{"compound": "amorphous Al2O3 with 7.2 OH per nm²", "system": "reaction O-H* + MoF6 → O-MoF5* + HF at a full inhibitor layer of butylphosphonic acid (bound by BuPO3H2 + OH* → PC4H10O3* + H2O; 5.4 per nm²), less one molecule per cell,, 1.11 nm² cell", "method": "r2SCAN+rVV10", "remark": "not checked against measurements; one patch of a glass that a learned potential made; the reference layer relaxed to a lower form; the slab has a lower form", "shift of the transition-state energy by the inhibitor, inhibited less uninhibited surface, each at its best site [eV]": 0.70}